First-principles data

Calculations on ZrCo₂Si₂ in I4/mmm (-1.5% equibiaxial strain in (100)) with HSEsol yield a density of states within about 0.2 eV of the Fermi level of 0.288 states/eV per atom.
With HSE06, we obtain for Pb₂NbTiAs₂ in P4mm a formation energy of 0.07 eV per atom.